Simulation summary

## Mg2CdO3 in Cc
r2SCAN results
highest phonon frequency ω_max: 655 cm-1
highest Γ-point LO phonon wavenumber: 655 cm-1
average phonon frequency: 355 cm-1
first-moment Debye temperature: 682 K
maximum phonon gap width Δω_max: 12 cm-1
zero-point vibrational energy: 66.1 meV/atom

## Hf2Se3S in P-3m1
r2SCAN+rVV10 results
highest phonon frequency ω_max: 297 cm-1
highest Γ-point LO phonon wavenumber: 297 cm-1
average phonon frequency: 158 cm-1
first-moment Debye temperature: 304 K
maximum phonon gap width Δω_max: 0 cm-1
zero-point vibrational energy: 29.4 meV/atom

## Zr5GaSn3 in P63/mcm
r2SCAN results
highest phonon frequency ω_max: 248 cm-1
average phonon frequency: 151 cm-1
first-moment Debye temperature: 289 K
maximum phonon gap width Δω_max: 0 cm-1
zero-point vibrational energy: 28.0 meV/atom
constant-volume specific heat capacity at 298 K: 0.243 J g⁻¹ K⁻¹

## Y3AuS6 in P-1
r2SCAN results
highest phonon frequency ω_max: 363 cm-1
highest Γ-point LO phonon wavenumber: 363 cm-1
average phonon frequency: 197 cm-1
first-moment Debye temperature: 378 K
maximum phonon gap width Δω_max: 0 cm-1
zero-point vibrational energy: 36.6 meV/atom

## BaNiIrO6 in P312
r2SCAN+U results
highest phonon frequency ω_max: 717 cm-1
average phonon frequency: 372 cm-1
first-moment Debye temperature: 713 K
maximum phonon gap width Δω_max: 137 cm-1
zero-point vibrational energy: 69.2 meV/atom
constant-volume specific heat capacity at 298 K: 0.345 J g⁻¹ K⁻¹

## CaF2-type nickel disilicide
r2SCAN results
highest phonon frequency ω_max: 423 cm-1
average phonon frequency: 283 cm-1
first-moment Debye temperature: 544 K
maximum phonon gap width Δω_max: 0 cm-1
zero-point vibrational energy: 52.7 meV/atom
constant-volume specific heat capacity at 298 K: 0.553 J g⁻¹ K⁻¹

## Co2PtS4 in Fd-3m
r2SCAN results
highest phonon frequency ω_max: 439 cm-1
average phonon frequency: 252 cm-1
first-moment Debye temperature: 484 K
maximum phonon gap width Δω_max: 10 cm-1
zero-point vibrational energy: 46.9 meV/atom
constant-volume specific heat capacity at 298 K: 0.345 J g⁻¹ K⁻¹

## CuPdZr2F11 in C2/m
r2SCAN results
remark: has imaginary modes; may be too low, without LO-TO splitting
highest phonon frequency ω_max: 625 cm-1

## CdSiSb2 in I-42d
r2SCAN+rVV10 results
highest phonon frequency ω_max: 354 cm-1
highest Γ-point LO phonon wavenumber: 341 cm-1
average phonon frequency: 161 cm-1
first-moment Debye temperature: 309 K
maximum phonon gap width Δω_max: 144 cm-1
zero-point vibrational energy: 30.0 meV/atom

## Ca2MgMnSe4 in P2/m
r2SCAN results
highest phonon frequency ω_max: 289 cm-1
highest Γ-point LO phonon wavenumber: 284 cm-1
average phonon frequency: 148 cm-1
first-moment Debye temperature: 284 K
maximum phonon gap width Δω_max: 0 cm-1
zero-point vibrational energy: 27.6 meV/atom

## BaB2C2 in I4/mcm
r2SCAN results
remark: may be too low, without LO-TO splitting
highest phonon frequency ω_max: 1222 cm-1

## BaPt in P63/mmc
r2SCAN results
highest phonon frequency ω_max: 145 cm-1
average phonon frequency: 78 cm-1
first-moment Debye temperature: 150 K
maximum phonon gap width Δω_max: 0 cm-1
zero-point vibrational energy: 14.6 meV/atom
constant-volume specific heat capacity at 298 K: 0.148 J g⁻¹ K⁻¹

## La5Ru3Al2 in I213
r2SCAN results
highest phonon frequency ω_max: 275 cm-1
average phonon frequency: 122 cm-1
first-moment Debye temperature: 234 K
maximum phonon gap width Δω_max: 89 cm-1
zero-point vibrational energy: 22.7 meV/atom
constant-volume specific heat capacity at 298 K: 0.228 J g⁻¹ K⁻¹

## BaPtSi in P213
r2SCAN results
highest phonon frequency ω_max: 361 cm-1
average phonon frequency: 161 cm-1
first-moment Debye temperature: 308 K
maximum phonon gap width Δω_max: 89 cm-1
zero-point vibrational energy: 29.9 meV/atom
constant-volume specific heat capacity at 298 K: 0.194 J g⁻¹ K⁻¹

## Sn6Se5S in C2/m
r2SCAN+rVV10 results
remark: has imaginary modes; may be too low, without LO-TO splitting
highest phonon frequency ω_max: 186 cm-1

## NbVO4 in C2/m
r2SCAN+U results
highest phonon frequency ω_max: 944 cm-1
highest Γ-point LO phonon wavenumber: 935 cm-1
average phonon frequency: 385 cm-1
first-moment Debye temperature: 738 K
maximum phonon gap width Δω_max: 0 cm-1
zero-point vibrational energy: 71.6 meV/atom

## BaNd2ZnO5 in I4/mcm
r2SCAN results
highest phonon frequency ω_max: 673 cm-1
highest Γ-point LO phonon wavenumber: 657 cm-1
average phonon frequency: 261 cm-1
first-moment Debye temperature: 500 K
maximum phonon gap width Δω_max: 59 cm-1
zero-point vibrational energy: 48.5 meV/atom

## Pr2TiO5 in Pnma
r2SCAN results
highest phonon frequency ω_max: 863 cm-1
highest Γ-point LO phonon wavenumber: 863 cm-1
average phonon frequency: 333 cm-1
first-moment Debye temperature: 638 K
maximum phonon gap width Δω_max: 63 cm-1
zero-point vibrational energy: 61.9 meV/atom

## AgSiF5 in C2/c
r2SCAN results
highest phonon frequency ω_max: 891 cm-1
highest Γ-point LO phonon wavenumber: 891 cm-1
average phonon frequency: 347 cm-1
first-moment Debye temperature: 665 K
maximum phonon gap width Δω_max: 65 cm-1
zero-point vibrational energy: 64.5 meV/atom

## Zn2NI in Pnma
r2SCAN results
highest phonon frequency ω_max: 720 cm-1
highest Γ-point LO phonon wavenumber: 720 cm-1
average phonon frequency: 237 cm-1
first-moment Debye temperature: 454 K
maximum phonon gap width Δω_max: 197 cm-1
zero-point vibrational energy: 44.0 meV/atom

## zirconium thallium carbide in P63/mmc
r2SCAN results
highest phonon frequency ω_max: 576 cm-1
average phonon frequency: 248 cm-1
first-moment Debye temperature: 476 K
maximum phonon gap width Δω_max: 216 cm-1
zero-point vibrational energy: 46.2 meV/atom
constant-volume specific heat capacity at 298 K: 0.215 J g⁻¹ K⁻¹

## LaAl(BO3)2 in R-3
r2SCAN results
highest phonon frequency ω_max: 1401 cm-1
highest Γ-point LO phonon wavenumber: 1401 cm-1
average phonon frequency: 543 cm-1
first-moment Debye temperature: 1041 K
maximum phonon gap width Δω_max: 267 cm-1
zero-point vibrational energy: 100.9 meV/atom

## BaLu2O4 in Pnma
r2SCAN results
highest phonon frequency ω_max: 582 cm-1
average phonon frequency: 271 cm-1
first-moment Debye temperature: 519 K
maximum phonon gap width Δω_max: 16 cm-1
zero-point vibrational energy: 50.4 meV/atom
constant-volume specific heat capacity at 298 K: 0.268 J g⁻¹ K⁻¹

## plutonium(IV) selenite in P21/c
r2SCAN results
highest phonon frequency ω_max: 858 cm-1
highest Γ-point LO phonon wavenumber: 857 cm-1
average phonon frequency: 346 cm-1
first-moment Debye temperature: 663 K
maximum phonon gap width Δω_max: 76 cm-1
zero-point vibrational energy: 64.3 meV/atom

## HgZn2Te3 in Cc
r2SCAN+rVV10 results
highest phonon frequency ω_max: 199 cm-1
highest Γ-point LO phonon wavenumber: 199 cm-1
average phonon frequency: 113 cm-1
first-moment Debye temperature: 218 K
maximum phonon gap width Δω_max: 20 cm-1
zero-point vibrational energy: 21.1 meV/atom

## Cu2InGaTe2Se2 in C2
r2SCAN+rVV10 results
highest phonon frequency ω_max: 228 cm-1
highest Γ-point LO phonon wavenumber: 227 cm-1
average phonon frequency: 134 cm-1
first-moment Debye temperature: 258 K
maximum phonon gap width Δω_max: 0 cm-1
zero-point vibrational energy: 25.0 meV/atom

## SrCo3(PO4)3 in Imma
r2SCAN+U results
remark: may be too low, without LO-TO splitting
highest phonon frequency ω_max: 1160 cm-1

## Ca7NiIr2O12 in R32
r2SCAN+U results
remark: may be too low, without LO-TO splitting
highest phonon frequency ω_max: 667 cm-1

## C8H10N4NiO6S2 in P-1
r2SCAN+rVV10 results
highest phonon frequency ω_max: 3553 cm-1
highest Γ-point LO phonon wavenumber: 3553 cm-1
average phonon frequency: 996 cm-1
first-moment Debye temperature: 1910 K
maximum phonon gap width Δω_max: 1251 cm-1
zero-point vibrational energy: 185.2 meV/atom

## ScMn6Ge6 in P6/mmm
r2SCAN results
highest phonon frequency ω_max: 344 cm-1
average phonon frequency: 201 cm-1
first-moment Debye temperature: 386 K
maximum phonon gap width Δω_max: 0 cm-1
zero-point vibrational energy: 37.5 meV/atom
constant-volume specific heat capacity at 298 K: 0.367 J g⁻¹ K⁻¹

## iron monoaluminide in P4/mmm
r2SCAN results
highest phonon frequency ω_max: 398 cm-1
average phonon frequency: 245 cm-1
first-moment Debye temperature: 471 K
maximum phonon gap width Δω_max: 0 cm-1
zero-point vibrational energy: 45.6 meV/atom
constant-volume specific heat capacity at 298 K: 0.530 J g⁻¹ K⁻¹

## MgTiNi2Sb2 in I-42d
r2SCAN results
highest phonon frequency ω_max: 288 cm-1
highest Γ-point LO phonon wavenumber: 288 cm-1
average phonon frequency: 195 cm-1
first-moment Debye temperature: 375 K
maximum phonon gap width Δω_max: 10 cm-1
zero-point vibrational energy: 36.3 meV/atom